Calculations on Hf$_2$TiN$_3$ (hafnium titanium nitride) (P6$_3$/mmc) with r2SCAN yield a modulus of rigidity of 157.1 GPa and a Young's modulus of 394 GPa.
With r²SCAN+U, we obtain for Sn$_5$W$_8$O$_{22}$ (tin tungsten oxide) (P6$_3$/m) a modulus of rigidity of 41 GPa and a Young's modulus of 104 GPa.
Calculations on Ba$_2$NF (R$\bar{3}$m) with r2SCAN yield a modulus of rigidity of 25 GPa and a Young's modulus of 65 GPa.
With r2SCAN, we obtain for BaIn$_2$ intermetallic (Imma) a modulus of rigidity of 25 GPa and a Young's modulus of 60 GPa.
With r2SCAN, we obtain for FeAlSi (iron aluminum silicide) (I4mm) a modulus of rigidity of 105 GPa and a Young's modulus of 259 GPa.
With r2SCAN, we obtain for Cd2TiO4 (Fd-3m) a modulus of rigidity of 49 GPa and a Young's modulus of 133 GPa.
With r2SCAN, we obtain for SrAs$_2$S$_4$ (P1) a modulus of rigidity of 10 GPa and a Young's modulus of 25 GPa.
With r2SCAN, we obtain for Rb2GeTeO6 (Imma) a modulus of rigidity of 77 GPa and a Young's modulus of 192 GPa.
With PBEsol, we obtain for LaMnSi2 (Cmcm) a modulus of rigidity of 76 GPa and a Young's modulus of 188 GPa.
Calculations on HoBr$_3$ (holmium bromide) (C2/m) with r²SCAN+rVV10 yield a modulus of rigidity of 6.9 GPa and a Young's modulus of 17.6 GPa.
Calculations on ZnBe$_2$Te$_3$ (zinc beryllium telluride) (Cc) with r2SCAN yield a modulus of rigidity of 36 GPa and a Young's modulus of 88 GPa.
Calculations on Co$_3$Al$_3$Si$_4$ (cobalt aluminum silicide) (Im$\bar{3}$m) with r2SCAN yield a modulus of rigidity of 62 GPa and a Young's modulus of 166 GPa.
With r2SCAN, we obtain for NaScZrO$_4$ (sodium scandium zirconium oxide) (Pmc2$_1$) a modulus of rigidity of 70 GPa and a Young's modulus of 176 GPa.
Calculations on Er4CuS3 (Cmmm) with r2SCAN yield a modulus of rigidity of 46 GPa and a Young's modulus of 118 GPa.
With r2SCAN, we obtain for RaF$_2$ (radium fluoride) (Fm$\bar{3}$m) a modulus of rigidity of 22 GPa and a Young's modulus of 59 GPa.
With r²SCAN+rVV10, we obtain for scheelite-type CaSeO$_4$ a modulus of rigidity of 47 GPa and a Young's modulus of 120 GPa.
With r²SCAN+U, we obtain for V$_2$Si$_4$O$_{11}$ (P$\bar{1}$) a modulus of rigidity of 53 GPa and a Young's modulus of 135 GPa.
With r²SCAN+rVV10, we obtain for Mg$_2$ZnO$_3$ (magnesium zinc oxide) (Imm2) a modulus of rigidity of 46 GPa and a Young's modulus of 124 GPa.
Calculations on ZnRuO$_4$ (zinc ruthenium oxide) (P2/c) with r2SCAN yield a modulus of rigidity of 62 GPa and a Young's modulus of 164 GPa.
Calculations on FeIr intermetallic (Pm$\bar{3}$m) with r2SCAN yield a modulus of rigidity of 96 GPa and a Young's modulus of 255 GPa.
Calculations on DyV$_2$Ga$_4$ intermetallic (I4/mmm) with r2SCAN yield a modulus of rigidity of 72 GPa and a Young's modulus of 174 GPa.
With r2SCAN, we obtain for Heusler MnNi$_2$Sb a modulus of rigidity of 29 GPa and a Young's modulus of 82 GPa.
Calculations on CaNi$_2$F$_6$ (calcium nickel fluoride) (P$\bar{3}$1m) with r²SCAN+U yield a modulus of rigidity of 35 GPa and a Young's modulus of 92 GPa.
With r2SCAN, we obtain for Ho2Th (R-3m) a modulus of rigidity of 35 GPa and a Young's modulus of 84 GPa.